Simulation summary

- 1T-SiTe2 (No. 164): r²SCAN+rVV10 formation energy 0.04 eV per atom
- Cs2TlSb3As4 (No. 19): r²SCAN+rVV10 density 5.06 g/cm³, energy above competing phases 28 meV/atom, cohesive energy 2.74 eV/atom
- Ba3Mn7O10 (No. 63): harmonic phonons (r²SCAN+U, with PBEsol+U's Born charges) lowest optical phonon at Γ (negative if imaginary) by r2SCAN+U 20 cm⁻¹, mean phonon frequency by r2SCAN+U 254 cm⁻¹, zero-point energy by r2SCAN+U 47.2 meV per atom, top of the phonon spectrum by r2SCAN+U 577 cm⁻¹, mean force constant of O by r2SCAN+U 122 N/m, mean frequency of O's phonons by r2SCAN+U 341 cm⁻¹
- orthorhombic perovskite CaCoO3 (No. 62), (011) face: r2SCAN work function 5.60 eV
- LiMg6CoTa4O18 (No. 143): r²SCAN+rVV10 magnetic moment 0.00 μB per atom
- Ti6Si2B (No. 189): LDA repulsion by spin fluctuations μₛ 0.17
- TmB3O6 (Ibam): r2SCAN shear modulus 73.3 GPa, Young's modulus 191 GPa
- SrCa3ZnSi7 (P-6m2), spin-orbit: if heavy: linear response in r²SCAN electron-phonon coupling λ 1.37